Simulation summary

* α-cristobalite SiO2(101) with 4.9 single silanols per nm², etch step (*O)Si(OH)3 + H2O(g) → *OH + Si(OH)4(g) (H2O breaking the last Si-O back bond, with a neighbouring group of the surface as the proton's relay; once the site has reacted with 2 H2O), 1.63 nm² cell: r2SCAN+rVV10 Si-O distance at the transition state (a bond that the reaction forms) 1.73 Å, O-H distance at the transition state (a bond that the reaction forms, shorter of two) 1.02 Å, O-H distance at the transition state (a bond that the reaction forms, longer of two) 1.27 Å, O-H distance at the transition state (a bond that the reaction breaks, shorter of two) 1.17 Å, O-H distance at the transition state (a bond that the reaction breaks, longer of two) 1.59 Å, Si-O distance at the transition state (a bond that the reaction breaks) 1.83 Å